compound; symmetry; case; theory; remark; result
rhombohedral AlCuHf2O6; R3; at 8 GPa; PET-OMat-S (machine-learned potential); -; lowest ω_opt(Γ) (< 0 if imaginary) 87.37 cm-1
monoclinic ordered Zn0.25Hg0.75Te0.25Se0.75; Cm; -; PET-OMat-S (machine-learned potential); without LO-TO splitting; highest Γ-point phonon frequency 186 cm-1
trigonal Cd3Mg3Se5Te; P3m1; -; DFT (r2SCAN); -; calculated minimum direct band gap 1.016 eV
orthorhombic ordered Cs0.5Rb0.5Te; Pmc21; -; DFT (r2SCAN); without LO-TO splitting; highest Γ-point phonon frequency 169 cm-1